Computed values

Crystal  System  Method  IAO charge on Pb [e]  Mean intrinsic atomic orbital charge per imidazole ligand [e]  Average intrinsic atomic orbital (IAO) charge per coordinated water molecule [e]  Partial charge on the most positive H atom from intrinsic atomic orbital analysis [e]
[Pb(C3H4N2)2(H2O)2]2+ in water  distorted seesaw, singlet, ligand bound by 2 ring N, protonated at ring N ×2; ligand, in any protonation state: imidazole  ωB97M-V/SMD//B3LYP-D4 with no outer waters  1.26  0.26  0.11  0.426